TiSi2C3 (P3m1) | optB88-vdW | average volume per atom 11.4 Å³ per atom
monoclinic Zn4SSeTe2 (Cm), +1.5% uniaxial strain along [010] | HSE06 | theoretical minimum vertical band gap 1.299 eV | energy relative to the unstrained structure 1.254 meV atom⁻¹ | axial stress under uniaxial loading (tensile positive) 1.054 GPa
trigonal Zn2KRbAs2 (P-3m1) | LDA | conduction-band effective mass 0.05 m₀
monoclinic Ti3Se2S4 (C2/m), at 4 GPa | rVV10 | average volume per atom 19.0 Å³ per atom
orthorhombic barium titanium oxide (BaTiO3) (Amm2), +1.12% shear strain between [100] and [001] | B3PW91 | theoretical minimum vertical band gap 4.565 eV; vs experimental value: unstrained BaTiO3 (tetragonal, P4mm): smallest direct gap 3.05 eV (single crystal, 298 K, from k^2 extrapolation, optical absorption edge)
hexagonal Ru3Hf3BP2 (P-62m) | TM (remark: doubtful: it includes the strain energy of another functional's geometry) | formation energy -1.07 eV/atom
trigonal Al2CaC2 (P-3m1), at 4 GPa | PBEsol (remark: without LO-TO splitting) | highest Γ-point phonon frequency 618 cm-1
GaB4N4P (R3m) | AM05 | electronic density of states near the Fermi level (within about 0.2 eV) 0.037 states/eV per atom
orthorhombic Rh4SrBaGe2As2 (Amm2) | PBEsol | longitudinal sound velocity vl (polycrystalline) 4.040 km s⁻¹ | transverse elastic wave velocity in the polycrystal 2.272 km s⁻¹ | elastic-constant Debye temperature TD 277.7 K
monoclinic LaSeO3F (P21/m) | HISS | lowest optical-branch frequency at the BZ center (negative for an imaginary mode) 38.80 cm-1
Nb2WCN2 (Amm2) | r²SCAN | a-axis lattice constant 2.865 angstrom | unit cell dimension b 2.955 angstrom | lattice parameter c 15.29 angstrom | calculated density 10.51 g/cc | mean nearest-neighbour distance 2.198 angstrom | shortest C–neighbor distance in the first coordination shell 2.220 angstrom
monoclinic HgAg2GeTe2S2 (C2) | sX-LDA | theoretical Eg 0.55 eV
monoclinic SnSi2 (C2/m) | PBEsol | average volume per atom 24.2 Å³ per atom
tetragonal CuPd2Fe (P4/mmm), -0.75% uniaxial strain along [001] | PBEsol | lowest optical-branch frequency at the BZ center (negative for an imaginary mode) 111.9 cm-1
monoclinic Zn4Se3Te (Cm) | N12 | directionally averaged hole effective mass (harmonic mean) 0.270 m₀
Hf3TeSe5 (P31m) | rev-vdW-DF2 (remark: doubtful: the gap is so narrow that the bands may be inverted) | directionally averaged hole effective mass (harmonic mean) 0.241 m₀